DFT results

[DFT-PBEsol] TiZn6 (R-3m): volume = 14.9 Å³ per atom
[MS-PBEl] La2Pd4GaAs3 (C222), Ag substituting for Pd (site 3 of 3), 1 in 12: density of states within about 0.4 eV of the Fermi level = 0.441 states/eV per atom
[DFT (LDA)] CsICl6(11-20) slab (R-3m), 15.0-Å-thick slab: electron affinity = 5.73 eV
[DFT-PBEsol] ZrIrAs (P31m), neutral As vacancy (next to 6 Ir and 3 Zr), 27-atom cell, from the pure elements: formation energy = 0.35 eV
[r2SCAN+rVV10] CdMn2Br6 (P-31m), atomically thin sheet, 1 layer thick: formation energy = -1.32 eV per atom
[PET-OMat-S (machine-learned potential)] ordered NbMo0.5W0.5PtAl5 (Fmm2): formation energy = -0.44 eV per atom
[DFT-r2SCAN] NbIr(100) slab (Pmma), 13.7-Å-thick slab: work function = 4.24 eV
[DFT-PBEsol] Pd2Au2Bi, (100)-oriented slab, ≈14-Å-thick layer, indices in the ordered crystal's lattice basis: lattice constant a = 3.503 Å, lattice constant b = 7.231 Å, mean distance to the nearest neighbour = 2.724 Å, height between the outermost atoms = 12.86 Å
[DFT-r2SCAN] CrSCl (Pmmn): magnetic moment = 1.00 μB per atom
[DFT-PBEsol] ScAg3Zn2(10-10) slab (P63/mmc), 7.7-Å-thick slab: work function = 4.38 eV
[DFT-PBEsol] In2Al2AsSb3 (P3m1), (11-20) surface, 11.0 Å film: ionization energy = 4.87 eV
[rev-vdW-DF2] Na3Tl2Br5(100) slab (C2/m), 12.6-Å-thick slab: ionization energy = 6.26 eV
[DFT-r2SCAN] B2PSb(11-20) slab (R3m), 8.6-Å-thick slab: calculated smallest direct gap = 0.674 eV
[DFT-r2SCAN] AgNCO (P21/m), substitutional Cr on the Ag site (Cr_Ag), substituted fraction x = 1/8: net spin moment of the cell = 5 μB, largest spin moment on one atom = 3.638 μB
[sX-LDA] BeCN2, (100)-oriented slab, thickness t ≈ 9 Å (ordered-cell indices), Ge substitution at the outermost C sites: electron affinity = 4.34 eV
[sX-LDA] Bi2Ge3O9 (P63/m), Ag substituting for Bi, 1 in 4: calculated widest gap near the Fermi level = 2.479 eV, calculated gap between filled and empty levels = 1.711 eV, net spin moment of the cell = 2 μB, largest spin moment on one atom = 0.511 μB